Relaxed structures from a DFT study of interstitial Hf at the 90° Shockley partial in Si (Fd-3m)

They can include metastable forms and reference structures, such as a clean host or a free molecule. Learned potentials proposed many of the starting structures, and made any amorphous part.

The defect in the dipole's cell (HfSi576, charge +2), relaxed in r2SCAN:
577
Lattice="18.8433 -18.9121 -0.0004 21.0148 18.9121 -0.0003 0 0 15.3992" pbc="T T T"
Si 16.473 -12.978 0.037
Si 23.089 -12.993 0.043
Si 18.687 -12.196 0.035
Si 25.261 -12.159 0.036
Si 11.934 -9.842 0.027
Si 7.475 -6.655 0.049
Si 9.705 -5.787 0.044
Si 30.818 3.383 0.008
Si 30.736 5.804 0.043
Si 32.973 6.669 0.036
Si 26.259 9.05 0.005
Si 28.495 9.857 0.029
Si 15.16 12.191 0.029
Si 21.754 12.211 0.035
Si 17.34 13.006 0.035
Si 23.97 12.995 0.046
Si 21.019 -16.153 0.095
Si 16.601 -15.336 0.072
Si 9.694 -3.371 0.066
Si 5.069 -2.75 0.105
Si 31.713 -2.738 0.099
Si 35.412 2.765 0.052
Si 8.651 2.898 0.127
Si 4.351 3.567 0.098
Si 17.247 15.358 0.076
Si 23.874 15.355 0.087
Si 19.427 16.16 0.089
Si 37.983 -0.394 0.174
Si 2.492 0.402 0.184
Si 35.736 0.415 0.192
Si 4.747 -0.394 0.256
Si 31.347 -0.38 0.304
Si 9.092 0.619 0.531
Si 11.36 0.631 1.424
Si 28.754 -0.864 1.696
Si 15.736 -0.393 1.692
Si 24.615 0.395 1.709
Si 26.331 -3.665 1.83
Si 13.144 -3.472 1.823
Si 19.881 -3.544 1.832
Si 28.562 -3.125 1.847
Si 15.442 -2.739 1.82
Si 22.115 -2.743 1.826
Si 22.364 -0.393 1.763
Si 17.996 0.4 1.758
Hf 29.863 1.325 1.818
Si 18.28 2.749 1.817
Si 24.943 2.728 1.83
Si 11.778 2.913 1.784
Si 27.255 3.464 1.838
Si 13.992 3.6 1.803
Si 20.517 3.554 1.832
Si 14.054 5.939 1.843
Si 21.935 -9.859 1.919
Si 15.301 -9.826 1.926
Si 28.52 -9.794 1.867
Si 24.129 -9.065 1.911
Si 17.533 -9.05 1.916
Si 30.733 -6.78 1.864
Si 17.553 -6.689 1.876
Si 24.125 -6.73 1.875
Si 26.326 -5.987 1.858
Si 13.083 -5.853 1.877
Si 19.784 -5.902 1.87
Si 32.895 -5.929 1.941
Si 20.626 5.912 1.869
Si 27.35 5.859 1.888
Si 29.601 6.633 1.949
Si 16.256 6.716 1.865
Si 22.86 6.701 1.88
Si 9.689 6.801 1.861
Si 16.275 9.062 1.903
Si 22.896 9.064 1.917
Si 11.903 9.814 1.866
Si 25.129 9.843 1.93
Si 18.474 9.859 1.914
Si 17.713 -16.143 2.014
Si 19.907 -15.351 2.013
Si 13.118 -12.982 1.972
Si 19.791 -12.998 1.968
Si 15.348 -12.192 1.961
Si 21.986 -12.208 1.962
Si 10.818 -9.024 1.954
Si 10.826 -6.618 1.957
Si 6.318 -5.888 1.979
Si 32.818 -3.578 1.983
Si 6.247 -3.515 2.017
Si 34.98 -2.761 2.006
Si 8.466 -2.649 2.027
Si 5.446 2.767 2.034
Si 32.118 2.775 2.041
Si 34.336 3.571 1.996
Si 7.574 3.661 2.039
Si 7.512 5.992 1.968
Si 29.613 9.04 1.953
Si 18.439 12.214 1.954
Si 25.108 12.215 1.965
Si 20.639 13.002 1.965
Si 20.538 15.357 2.008
Si 22.736 16.149 2.019
Si 1.426 -0.402 2.103
Si 34.675 -0.409 2.136
Si 39.036 0.412 2.096
Si 5.811 0.42 2.206
Si 32.403 0.352 2.311
Si 8.091 -0.312 2.39
Si 12.372 -0.303 3.419
Si 27.783 0.264 3.609
Si 14.664 0.409 3.593
Si 12.022 -2.645 3.74
Si 19.061 -0.398 3.693
Si 25.552 -0.427 3.66
Si 21.313 0.409 3.704
Si 14.996 2.753 3.72
Si 17.217 3.547 3.746
Si 10.778 3.761 3.734
Si 18.636 -9.843 3.848
Si 25.221 -9.833 3.842
Si 20.849 -9.056 3.84
Si 27.419 -9.062 3.799
Si 14.17 -9.049 3.847
Si 14.192 -6.667 3.807
Si 20.864 -6.7 3.803
Si 27.411 -6.744 3.787
Si 29.639 -6.091 3.796
Si 16.446 -5.902 3.796
Si 23.076 -5.907 3.797
Si 29.649 -3.793 3.8
Si 23.154 -3.553 3.764
Si 16.54 -3.539 3.752
Si 18.8 -2.751 3.754
Si 25.369 -2.78 3.753
Si 28.317 2.616 3.802
Si 21.598 2.758 3.755
Si 23.861 3.55 3.763
Si 17.32 5.905 3.785
Si 23.966 5.911 3.8
Si 10.782 6.066 3.774
Si 13 6.745 3.772
Si 19.536 6.704 3.798
Si 26.222 6.669 3.816
Si 13.001 9.065 3.792
Si 19.568 9.063 3.834
Si 26.257 9.054 3.848
Si 15.188 9.863 3.825
Si 21.784 9.851 3.847
Si 21.018 -16.155 3.947
Si 16.59 -15.341 3.937
Si 16.468 -12.983 3.896
Si 23.087 -12.996 3.894
Si 18.682 -12.201 3.888
Si 25.259 -12.165 3.888
Si 11.929 -9.848 3.878
Si 7.476 -6.656 3.898
Si 9.705 -5.788 3.894
Si 9.695 -3.372 3.915
Si 31.742 -2.825 3.924
Si 30.758 3.386 3.919
Si 4.35 3.564 3.949
Si 30.71 5.81 3.884
Si 32.957 6.66 3.896
Si 28.495 9.856 3.88
Si 15.151 12.206 3.863
Si 21.754 12.211 3.885
Si 17.335 13.01 3.881
Si 23.97 12.994 3.895
Si 17.236 15.362 3.932
Si 23.874 15.355 3.937
Si 19.418 16.16 3.936
Si 5.07 -2.751 3.954
Si 37.951 -0.396 4.014
Si 2.491 0.4 4.036
Si 35.4 2.761 3.967
Si 8.653 2.898 3.976
Si 4.747 -0.395 4.106
Si 35.687 0.405 4.075
Si 31.226 -0.538 4.284
Si 9.096 0.62 4.38
Si 28.99 -0.63 5.345
Si 11.363 0.632 5.274
Si 15.735 -0.393 5.544
Si 22.347 -0.393 5.644
Si 17.994 0.401 5.613
Si 24.586 0.405 5.619
Si 11.78 2.914 5.634
Si 28.52 -9.802 5.721
Si 30.738 -6.803 5.728
Si 17.549 -6.693 5.728
Si 24.15 -6.703 5.725
Si 13.083 -5.852 5.728
Si 19.779 -5.905 5.724
Si 26.356 -5.94 5.707
Si 26.405 -3.603 5.678
Si 13.144 -3.471 5.673
Si 19.875 -3.546 5.688
Si 28.622 -2.921 5.676
Si 15.442 -2.739 5.671
Si 22.106 -2.744 5.688
Si 24.949 2.744 5.685
Si 18.28 2.751 5.669
Si 27.25 3.503 5.74
Si 13.993 3.602 5.653
Si 20.517 3.554 5.684
Si 14.054 5.94 5.693
Si 20.627 5.913 5.719
Si 27.338 5.879 5.742
Si 16.255 6.719 5.712
Si 22.86 6.701 5.731
Si 9.689 6.795 5.712
Si 16.273 9.067 5.746
Si 11.906 9.797 5.723
Si 13.1 -13.009 5.827
Si 19.794 -12.995 5.819
Si 15.327 -12.204 5.812
Si 21.99 -12.201 5.813
Si 15.295 -9.835 5.777
Si 21.944 -9.848 5.77
Si 17.526 -9.055 5.767
Si 10.817 -9.023 5.805
Si 24.14 -9.046 5.762
Si 10.826 -6.618 5.807
Si 6.319 -5.889 5.829
Si 32.898 -5.946 5.794
Si 32.832 -3.603 5.849
Si 7.511 5.989 5.819
Si 29.599 6.631 5.813
Si 29.613 9.037 5.804
Si 22.897 9.064 5.767
Si 25.13 9.841 5.78
Si 18.473 9.861 5.762
Si 18.436 12.215 5.802
Si 25.108 12.214 5.814
Si 20.637 13.003 5.813
Si 17.715 -16.143 5.869
Si 19.909 -15.349 5.864
Si 6.247 -3.517 5.866
Si 34.979 -2.756 5.865
Si 8.467 -2.65 5.876
Si 1.415 -0.405 5.949
Si 39.018 0.408 5.939
Si 31.98 2.654 5.876
Si 5.447 2.765 5.883
Si 34.196 3.535 5.858
Si 7.574 3.658 5.889
Si 20.533 15.358 5.856
Si 22.733 16.147 5.867
Si 34.598 -0.414 6.01
Si 5.816 0.419 6.053
Si 8.094 -0.312 6.238
Si 32.303 0.314 6.171
Si 12.373 -0.302 7.27
Si 28.022 0.313 7.341
Si 14.665 0.41 7.445
Si 25.728 -0.406 7.477
Si 27.421 -9.055 7.647
Si 27.418 -6.736 7.634
Si 29.637 -6.062 7.634
Si 16.446 -5.9 7.648
Si 23.089 -5.893 7.645
Si 29.646 -3.758 7.613
Si 16.539 -3.538 7.605
Si 23.184 -3.537 7.609
Si 18.797 -2.749 7.609
Si 25.405 -2.748 7.593
Si 12.022 -2.644 7.59
Si 19.055 -0.397 7.553
Si 21.302 0.413 7.572
Si 28.409 2.649 7.62
Si 14.997 2.754 7.571
Si 21.599 2.761 7.608
Si 17.218 3.551 7.597
Si 23.862 3.553 7.62
Si 10.778 3.759 7.585
Si 17.319 5.91 7.635
Si 10.783 6.064 7.625
Si 13.001 6.74 7.626
Si 19.536 6.704 7.648
Si 13.003 9.059 7.649
Si 16.464 -12.987 7.741
Si 23.089 -12.994 7.743
Si 18.679 -12.201 7.736
Si 25.26 -12.161 7.737
Si 11.932 -9.843 7.729
Si 18.639 -9.841 7.696
Si 25.225 -9.829 7.691
Si 20.853 -9.051 7.689
Si 14.171 -9.044 7.697
Si 7.476 -6.656 7.748
Si 14.194 -6.664 7.658
Si 20.875 -6.693 7.651
Si 9.705 -5.787 7.744
Si 30.727 5.802 7.744
Si 23.966 5.914 7.654
Si 26.22 6.678 7.675
Si 32.956 6.672 7.745
Si 19.568 9.062 7.683
Si 26.256 9.058 7.703
Si 21.784 9.85 7.697
Si 15.192 9.855 7.676
Si 28.495 9.857 7.73
Si 15.158 12.194 7.716
Si 21.753 12.21 7.733
Si 17.338 13.007 7.732
Si 23.97 12.991 7.744
Si 21.022 -16.154 7.794
Si 16.57 -15.345 7.779
Si 9.695 -3.371 7.765
Si 31.768 -2.877 7.81
Si 5.069 -2.753 7.803
Si 35.373 2.759 7.79
Si 8.653 2.896 7.827
Si 30.736 3.389 7.757
Si 4.352 3.567 7.797
Si 17.24 15.357 7.782
Si 23.873 15.352 7.784
Si 19.418 16.162 7.786
Si 4.75 -0.396 7.95
Si 37.942 -0.394 7.864
Si 2.497 0.401 7.874
Si 35.677 0.401 7.912
Si 31.32 -0.603 8.199
Si 9.093 0.618 8.231
Si 11.36 0.631 9.125
Si 29.073 -0.625 9.17
Si 15.734 -0.392 9.399
Si 24.672 0.401 9.43
Si 26.425 -3.592 9.519
Si 13.143 -3.47 9.524
Si 19.888 -3.54 9.534
Si 28.639 -2.905 9.507
Si 15.441 -2.738 9.523
Si 22.124 -2.736 9.529
Si 22.406 -0.388 9.474
Si 17.993 0.403 9.47
Si 24.973 2.745 9.532
Si 18.281 2.752 9.52
Si 11.779 2.912 9.485
Si 27.272 3.484 9.544
Si 13.992 3.6 9.504
Si 20.519 3.555 9.538
Si 14.054 5.938 9.546
Si 15.299 -9.832 9.625
Si 21.948 -9.844 9.618
Si 28.52 -9.798 9.569
Si 17.53 -9.051 9.616
Si 24.143 -9.04 9.61
Si 30.736 -6.785 9.569
Si 17.555 -6.689 9.576
Si 24.159 -6.697 9.573
Si 13.082 -5.85 9.578
Si 19.787 -5.899 9.571
Si 26.364 -5.929 9.552
Si 20.627 5.914 9.572
Si 27.345 5.862 9.589
Si 16.254 6.721 9.564
Si 22.861 6.701 9.585
Si 9.689 6.798 9.562
Si 16.273 9.069 9.602
Si 22.897 9.063 9.619
Si 11.903 9.811 9.57
Si 25.13 9.841 9.635
Si 18.475 9.858 9.613
Si 17.715 -16.14 9.706
Si 19.909 -15.346 9.708
Si 13.105 -13.008 9.67
Si 19.796 -12.992 9.665
Si 15.33 -12.201 9.659
Si 21.992 -12.198 9.66
Si 10.816 -9.02 9.654
Si 10.826 -6.616 9.657
Si 32.912 -5.971 9.656
Si 6.319 -5.89 9.68
Si 32.859 -3.641 9.718
Si 6.246 -3.517 9.716
Si 34.991 -2.756 9.718
Si 8.465 -2.651 9.726
Si 31.982 2.663 9.703
Si 5.448 2.766 9.732
Si 34.199 3.535 9.699
Si 7.574 3.66 9.739
Si 7.512 5.991 9.668
Si 29.6 6.636 9.655
Si 29.613 9.039 9.655
Si 18.439 12.21 9.651
Si 25.108 12.213 9.667
Si 20.638 13.001 9.662
Si 20.536 15.356 9.704
Si 22.735 16.147 9.715
Si 1.431 -0.403 9.787
Si 39.047 0.414 9.766
Si 34.633 -0.409 9.87
Si 5.81 0.419 9.902
Si 32.351 0.327 10.05
Si 8.089 -0.313 10.089
Si 12.368 -0.303 11.12
Si 28.07 0.299 11.179
Si 25.766 -0.404 11.324
Si 14.658 0.41 11.295
Si 25.414 -2.743 11.432
Si 12.02 -2.645 11.44
Si 19.08 -0.396 11.396
Si 21.342 0.408 11.408
Si 28.433 2.64 11.44
Si 14.996 2.753 11.421
Si 17.216 3.551 11.446
Si 10.777 3.76 11.435
Si 18.644 -9.836 11.544
Si 25.227 -9.825 11.539
Si 14.174 -9.041 11.545
Si 20.857 -9.046 11.537
Si 27.423 -9.048 11.496
Si 14.196 -6.661 11.506
Si 20.881 -6.688 11.499
Si 27.423 -6.728 11.48
Si 29.641 -6.046 11.483
Si 16.45 -5.898 11.495
Si 23.095 -5.887 11.492
Si 29.653 -3.739 11.453
Si 16.545 -3.535 11.452
Si 23.192 -3.531 11.454
Si 18.805 -2.747 11.454
Si 21.608 2.758 11.459
Si 23.872 3.544 11.461
Si 17.319 5.909 11.485
Si 23.972 5.906 11.505
Si 10.782 6.065 11.475
Si 12.999 6.745 11.475
Si 19.535 6.706 11.499
Si 26.228 6.664 11.519
Si 13.001 9.066 11.496
Si 19.568 9.063 11.535
Si 15.192 9.856 11.537
Si 21.784 9.852 11.547
Si 21.021 -16.153 11.641
Si 16.587 -15.336 11.623
Si 16.474 -12.979 11.586
Si 23.089 -12.992 11.592
Si 18.687 -12.195 11.583
Si 25.261 -12.158 11.586
Si 11.936 -9.839 11.576
Si 7.475 -6.658 11.6
Si 9.704 -5.788 11.594
Si 9.693 -3.372 11.616
Si 35.397 2.77 11.622
Si 30.754 3.4 11.587
Si 4.352 3.568 11.646
Si 30.734 5.808 11.584
Si 32.963 6.677 11.588
Si 26.259 9.049 11.557
Si 28.496 9.854 11.581
Si 15.16 12.195 11.586
Si 21.753 12.211 11.584
Si 17.342 13.001 11.582
Si 23.969 12.994 11.596
Si 17.247 15.349 11.63
Si 23.873 15.354 11.635
Si 19.425 16.16 11.636
Si 31.782 -2.872 11.656
Si 5.069 -2.751 11.653
Si 38 -0.39 11.695
Si 2.489 0.401 11.728
Si 35.77 0.422 11.722
Si 8.652 2.897 11.676
Si 4.745 -0.395 11.803
Si 31.379 -0.592 12.065
Si 9.091 0.619 12.081
Si 29.119 -0.62 13.035
Si 11.358 0.631 12.975
Si 15.735 -0.393 13.241
Si 28.632 -2.894 13.349
Si 22.421 -0.393 13.329
Si 17.994 0.402 13.305
Si 24.701 0.386 13.283
Si 11.778 2.912 13.334
Si 27.269 3.47 13.343
Si 28.521 -9.795 13.417
Si 30.737 -6.778 13.417
Si 17.557 -6.685 13.425
Si 24.159 -6.695 13.421
Si 13.083 -5.852 13.426
Si 19.789 -5.898 13.419
Si 26.364 -5.926 13.4
Si 26.419 -3.587 13.363
Si 13.143 -3.471 13.373
Si 19.891 -3.539 13.382
Si 15.442 -2.739 13.369
Si 22.127 -2.739 13.376
Si 24.968 2.731 13.386
Si 18.28 2.751 13.367
Si 13.991 3.601 13.353
Si 20.518 3.555 13.382
Si 14.053 5.94 13.394
Si 20.627 5.913 13.419
Si 27.354 5.856 13.446
Si 16.255 6.716 13.416
Si 22.861 6.701 13.43
Si 9.689 6.8 13.411
Si 11.903 9.816 13.419
Si 13.121 -12.99 13.512
Si 19.797 -12.991 13.514
Si 15.344 -12.191 13.506
Si 21.993 -12.197 13.51
Si 15.304 -9.824 13.473
Si 21.949 -9.843 13.467
Si 10.818 -9.023 13.503
Si 17.534 -9.046 13.464
Si 24.144 -9.038 13.459
Si 10.826 -6.618 13.507
Si 6.318 -5.888 13.529
Si 32.905 -5.941 13.52
Si 32.037 2.674 13.502
Si 34.234 3.561 13.532
Si 7.512 5.992 13.517
Si 29.61 6.626 13.501
Si 29.616 9.035 13.508
Si 16.276 9.062 13.455
Si 22.897 9.063 13.468
Si 25.13 9.84 13.483
Si 18.475 9.858 13.465
Si 18.44 12.212 13.504
Si 25.108 12.213 13.516
Si 20.639 13.003 13.514
Si 17.722 -16.14 13.552
Si 19.915 -15.346 13.558
Si 32.833 -3.597 13.596
Si 6.245 -3.516 13.566
Si 34.992 -2.763 13.559
Si 8.465 -2.65 13.576
Si 39.038 0.413 13.633
Si 5.445 2.767 13.582
Si 7.573 3.66 13.588
Si 20.539 15.358 13.555
Si 22.737 16.149 13.567
Si 1.427 -0.402 13.65
Si 34.751 -0.405 13.654
Si 5.809 0.42 13.753
Si 32.542 0.376 13.814
Si 8.088 -0.312 13.939
Si 12.371 -0.303 14.969
Si 28.114 0.247 15.061
Si 14.663 0.409 15.142
Si 19.063 -0.398 15.236
Si 25.767 -0.409 15.209
Si 21.316 0.409 15.238
Si 27.423 -9.048 15.344
Si 20.876 -6.69 15.348
Si 27.419 -6.726 15.329
Si 29.641 -6.043 15.331
Si 16.448 -5.9 15.344
Si 23.09 -5.893 15.342
Si 29.641 -3.731 15.29
Si 16.542 -3.538 15.3
Si 23.185 -3.535 15.306
Si 25.412 -2.754 15.286
Si 18.801 -2.75 15.3
Si 12.021 -2.645 15.289
Si 28.397 2.652 15.282
Si 14.996 2.753 15.27
Si 21.6 2.758 15.304
Si 17.216 3.548 15.295
Si 23.865 3.548 15.306
Si 10.776 3.761 15.284
Si 17.32 5.906 15.335
Si 10.781 6.066 15.324
Si 12.999 6.745 15.323
Si 19.536 6.704 15.347
Si 13.001 9.065 15.343
Si 18.642 -9.837 15.394
Si 25.226 -9.825 15.388
Si 14.175 -9.044 15.394
Si 20.855 -9.049 15.387
Si 14.195 -6.663 15.356
Si 23.967 5.909 15.351
Si 26.224 6.663 15.367
Si 19.568 9.062 15.385
Si 15.193 9.853 15.384
Si 21.784 9.851 15.396
